DFT results

With LDA, we obtain for spinel Mg2O4V an average DOS within approximately ±0.4 eV of the Fermi level of 0.378 states/eV per atom, a spin polarization ratio near the Fermi energy of 97.53 % and a highest spin moment of any atom of 0.921 μ_B.

Calculations on Sr2ZnTe2F2 in P-4m2 with SCAN+rVV10 yield a calculated maximum bandgap in the neighbourhood of the Fermi energy of 2.151 eV and a calculated energy of the lowest unoccupied state relative to the highest occupied state of 2.151 eV.